{"compound": "CdSbAs", "space_group": "I212121", "system": "temperature: 600, bands: hse06, carriers: electrons, doping: 19", "method": "phonons at Γ and the response to a field (r²SCAN+rVV10)", "static permittivity, as AMSET was given it": 22.6, "polar phonon's effective energy [meV]": 11}
{"compound": "Cd2PI", "space_group": "Pna21", "method": "DFT (r2SCAN)", "bulk modulus [GPa]": 32}
{"compound": "AlCaSi4", "space_group": "R-3m", "method": "DFT (r2SCAN)", "magnetic moment [μB per atom]": 0.00}
{"compound": "ScAsSe2S", "space_group": "Pnma", "method": "hybrid DFT (HSE06)", "theoretical band gap [eV]": 1.86}
{"compound": "BaLa2HfB4O12", "space_group": "P-1", "system": "(010) slab", "method": "DFT (r2SCAN)", "surface energy [J/m²]": 0.84}
{"compound": "V2ScAgTe4", "space_group": "R3m", "method": "hybrid DFT (HSE06)", "theoretical band gap [eV]": 0.77}
{"compound": "ScBiGe2Te6", "space_group": "R3", "method": "r²SCAN+rVV10", "volume [Å³ per atom]": 32.6}
{"compound": "Cu3Ge", "space_group": "I4/mmm", "method": "DFT (r2SCAN)", "volume [Å³ per atom]": 12.4}